Simulation summary

* α-cristobalite SiO$_2$(101) surface with 4.9 single silanol groups per nm², Si atom (in SiH3; bonded to 3 H, and to O of the surface) of the adsorbed product of the step O-H* + Si2H6 → O-SiH3* + SiH4, coverage 0.61 × 10¹⁴ cm⁻²: r²SCAN+rVV10 (remark: the product may have lower forms) bond length Si-H 1.48 Å, bond length Si-O (to the surface) 1.63 Å, height above the adsorbate-free surface's top heavy atom 1.4 Å
* (0001) face of ruthenium with 25% of its hcp hollows filled by oxygen in a 2×2 superstructure, Si atom (bonded to H and 3 C) of intact adsorbed SiHMe3, coverage 0.99 × 10¹⁴ cm⁻²: r²SCAN+rVV10 (remark: at best metastable, as a reacted form is lower) bond length Si-H 1.55 Å, shortest bond length Si-C 1.85 Å, longest bond length Si-C 1.86 Å, height above the adsorbate-free surface's top heavy atom 2.0 Å
* structurally distorted (100)-oriented cubic TaN with a bare surface, Si atom (in H4NSi2; bonded to H and N, and to 2 N of the surface) of reacted trisilylamine (split into SiH2 (on N and Ta), 3 × H (on Ta) and H4NSi2 (on N and Ta)), coverage 0.65 × 10¹⁴ cm⁻²: r²SCAN+rVV10 (remark: the thin slab distorts; the surface is metastable, as it has a lower form; other products may be lower) bond length Si-H 1.47 Å, bond length Si-N 1.71 Å, shortest bond length Si-N (to the surface) 1.74 Å, longest bond length Si-N (to the surface) 1.80 Å, height above the adsorbate-free surface's top heavy atom 1.6 Å
* Si(100)-(2×1) with the dangling bond of every dimer atom saturated by one H, surface Si atom (bonded to H and 2 Si, and to C of the adsorbate; 0.1 Å above the adsorbate-free surface's top heavy atom; one of 2 alike) beside reacted NiCp2 (inserted into a surface Si-Si bond), coverage 0.85 × 10¹⁴ cm⁻²: r²SCAN+rVV10 (remark: other products may be lower) bond length Si-H 1.50 Å, bond length Si-Si 2.35 Å, bond length Si-C (to the adsorbate) 1.92 Å